Simulation summary

Calculations on Ag1 Ga2 Nb1 (P4/mmm, #123) with r2SCAN yield an intensity reflection coefficient at 450 nm of 47 %, an intensity reflection coefficient at 550 nm of 45 %, an intensity reflection coefficient at 633 nm of 45 % and an intensity reflection coefficient at 650 nm of 46 %.
Calculations on B4 Mo1 V2 (Immm, #71) with r2SCAN yield an intensity reflection coefficient at 450 nm of 50 %, an intensity reflection coefficient at 550 nm of 52 %, an intensity reflection coefficient at 633 nm of 55 % and an intensity reflection coefficient at 650 nm of 56 %.
With r2SCAN, we obtain for CaPt2Sn (P63/mmc) an intensity reflection coefficient at 450 nm of 45 %, an intensity reflection coefficient at 550 nm of 53 %, an intensity reflection coefficient at 633 nm of 55 % and an intensity reflection coefficient at 650 nm of 57 %.
With r2SCAN, we obtain for Ba1 Mn2 Sn2 (I4/mmm, #139) an intensity reflection coefficient at 450 nm of 49 %, an intensity reflection coefficient at 550 nm of 47 %, an intensity reflection coefficient at 633 nm of 49 % and an intensity reflection coefficient at 650 nm of 50 %.
Calculations on Heusler Co2TiSn with r2SCAN yield an intensity reflection coefficient at 450 nm of 57 %, an intensity reflection coefficient at 550 nm of 61 %, an intensity reflection coefficient at 633 nm of 55 % and an intensity reflection coefficient at 650 nm of 53 %.
With r2SCAN, we obtain for Sc3GaCN (P-3m1) an intensity reflection coefficient at 450 nm of 34 %, an intensity reflection coefficient at 550 nm of 49 %, an intensity reflection coefficient at 633 nm of 51 % and an intensity reflection coefficient at 650 nm of 52 %.
Calculations on Si4 Sr3 Zn2 (C2/m, #12) with r2SCAN yield an intensity reflection coefficient at 450 nm of 40 %, an intensity reflection coefficient at 550 nm of 41 %, an intensity reflection coefficient at 633 nm of 38 % and an intensity reflection coefficient at 650 nm of 38 %.
Calculations on Ta2Nb5Mo (I4/mmm) with r2SCAN yield an intensity reflection coefficient at 450 nm of 55 %, an intensity reflection coefficient at 550 nm of 54 %, an intensity reflection coefficient at 633 nm of 56 % and an intensity reflection coefficient at 650 nm of 56 %.
With r2SCAN, we obtain for B2 In1 La2 Rh5 (P4/mbm, #127) an intensity reflection coefficient at 450 nm of 44 %, an intensity reflection coefficient at 550 nm of 43 %, an intensity reflection coefficient at 633 nm of 45 % and an intensity reflection coefficient at 650 nm of 45 %.
With r2SCAN, we obtain for Al2 Mg1 Rh2 (P4/mbm, #127) an intensity reflection coefficient at 450 nm of 48 %, an intensity reflection coefficient at 550 nm of 52 %, an intensity reflection coefficient at 633 nm of 54 % and an intensity reflection coefficient at 650 nm of 54 %.
With r2SCAN, we obtain for Ir1 Pt2 Rh1 (P4/nmm, #129) an intensity reflection coefficient at 450 nm of 75 %, an intensity reflection coefficient at 550 nm of 78 %, an intensity reflection coefficient at 633 nm of 79 % and an intensity reflection coefficient at 650 nm of 79 %.
With r2SCAN, we obtain for Cr1 Cu3 S4 (P-43m, #215) an intensity reflection coefficient at 450 nm of 36 %, an intensity reflection coefficient at 550 nm of 32 %, an intensity reflection coefficient at 633 nm of 28 % and an intensity reflection coefficient at 650 nm of 28 %.